Computed values

formula  space group  theory  CBM effective mass [m₀]
monoclinic Al2InB2As5  Cm  r²SCAN+rVV10  0.31